Calculated properties

Rb2Zn2OSe2 in C2/m, -2% strain applied along the [100] axis by DFT (r2SCAN) -> longest distance from O to its first shell of neighbours 1.877 Å, mean transverse strain 0.508 %
gallium niobate (GaNbO4) in C2/m, under biaxial strain of +1.5% in the (001) plane by DFT (r2SCAN) -> longest distance from O to its first shell of neighbours 2.196 Å, strain normal to the (001) plane -1.028 %
ZrTiGe2O8 in Immm, at 5 GPa by hybrid DFT (HSE06) -> longest distance from O to its first shell of neighbours 2.052 Å, change in volume -2.028 %
Ba2WO5 in Pnma, +2% uniaxial strain along [001] by DFT (r2SCAN) -> longest distance from O to its first shell of neighbours 2.080 Å, mean transverse strain -0.556 %
Na4H2O2BrCl in Pm, -3% strain applied along the [010] axis by hybrid DFT (HSE06) -> longest distance from O to its first shell of neighbours 0.962 Å, mean transverse strain 0.944 %
HfSnO4 in Cmmm, under biaxial strain of -1.5% in the (100) plane by DFT (r2SCAN) (remark: doubtful: two programs disagree under PBEsol) -> longest distance from O to its first shell of neighbours 2.072 Å
orthorhombic lead(II) oxide, under biaxial strain of +0.5% in the (100) plane by r2SCAN+rVV10 -> longest distance from O to its first shell of neighbours 2.474 Å, strain normal to the (100) plane -0.253 %
tantalum pentoxide (Ta2O5) in Pmmn, -2% strain applied along the [001] axis by DFT (r2SCAN) -> longest distance from O to its first shell of neighbours 2.212 Å, mean transverse strain 0.252 %
PbTiO3 in P21/m, +1.5% biaxial strain in the (100) plane by DFT (r2SCAN) -> longest distance from O to its first shell of neighbours 2.000 Å, strain normal to the (100) plane -1.231 %
Ca2Co4B4ON in Cmmm, +1.2% uniaxial strain along [100] by DFT (r2SCAN) -> longest distance from O to its first shell of neighbours 1.561 Å, mean transverse strain -0.246 %
monoclinic Ba2BiSbO6, +3% strain applied along the [100] axis by DFT (r2SCAN) -> longest distance from O to its first shell of neighbours 2.015 Å, mean transverse strain -0.826 %
NaNO2 in Imm2 by DFT (PBEsol) -> longest distance from O to its first shell of neighbours 1.267 Å
antimony trioxide (Sb2O3) in P21/c, under biaxial strain of -1.2% in the (010) plane by rVV10 -> longest distance from O to its first shell of neighbours 2.485 Å, strain normal to the (010) plane 1.734 %
Ca3GeO in Imma, under biaxial strain of +2.25% in the (001) plane by hybrid DFT (HSE06) -> longest distance from O to its first shell of neighbours 2.421 Å, strain normal to the (001) plane -0.909 %
BiPO4 in Cmcm, at 4 GPa by DFT (r2SCAN) -> longest distance from O to its first shell of neighbours 1.544 Å, change in volume -4.218 %
ferroelectric orthorhombic zirconia by DFT (r2SCAN) -> longest distance from O to its first shell of neighbours 2.268 Å